Computed values

Formula  Space group  Case  Method  Result
CsRb$_{2}$H$_{2}$(BH$_{4}$)  P3m1, trigonal  -  the Bethe-Salpeter equation (on r²SCAN's bands)  BSE binding energy of the lowest singlet exciton 1.168 eV; first bright exciton energy above S$_{1}$ 0.000 meV; total oscillator strength per unit volume of the lowest-energy bright exciton 2.41 per nm³; lowest bright exciton oscillator strength for optimally polarised light 3.6 per nm³; ΔE$_{ST}$ 335.9 meV
Na$_{2}$TiTeO$_{6}$  Fm$\bar{3}$m, cubic  -  the Bethe-Salpeter equation (on r²SCAN's bands)  BSE binding energy of the lowest singlet exciton 0.263 eV; ΔE$_{ST}$ 27.8 meV
calcium mercury zinc fluoride Ca$_{4}$Hg$_{3}$Zn$_{4}$F$_{18}$  P$\bar{1}$, triclinic  gap: HSE06  the Bethe-Salpeter equation (on r²SCAN's bands)  BSE binding energy of the lowest singlet exciton 0.996 eV; first bright exciton energy above S$_{1}$ 0.000 meV; energy spacing from the lowest singlet exciton (S$_{1}$) to the first nondark one 0.000 meV; total oscillator strength per unit volume of the lowest-energy bright exciton 2.57 per nm³; lowest bright exciton oscillator strength for optimally polarised light 7.7 per nm³; ΔE$_{ST}$ 567.9 meV
brucite Mg(OH)$_{2}$  P$\bar{3}$m1, trigonal  -  the Bethe-Salpeter equation (on r²SCAN's bands)  BSE binding energy of the lowest singlet exciton 0.913 eV; first bright exciton energy above S$_{1}$ 0.000 meV; total oscillator strength per unit volume of the lowest-energy bright exciton 5.28 per nm³; ΔE$_{ST}$ 202.3 meV